Computed values

r2SCAN+rVV10 run on rutile TiO₂ with 1 Ti replaced by Mg and 1 oxygen vacancy in a supercell of 8 formula units, lowest arrangement found, (110) film clamped to the lattice of IrO2, space group Cm (remark: not checked against measurements; for one orientation of the dopants; the film keeps a shear from its dopants' order) finished: basal-parameter misfit strain imposed on the film plane (+ tensile, − compressive) = -2.72 %, in-plane strain ε_c imposed through lattice constant c (tensile > 0) = 5.99 %